Calculated properties

| Crystal | Space group | Theory | Stiffness matrix element C11 [GPa] | Stiffness matrix element C12 [GPa] | Stiffness matrix element C13 [GPa] | Stiffness matrix element C22 [GPa] | Stiffness matrix element C23 [GPa] | Stiffness matrix element C33 [GPa] |
|---|---|---|---|---|---|---|---|---|
| Cd2ZnTe2Se | Cmc21, orthorhombic | r²SCAN+rVV10 | 74.4 | 41.1 | 32.6 | 73.1 | 31.8 | 85.2 |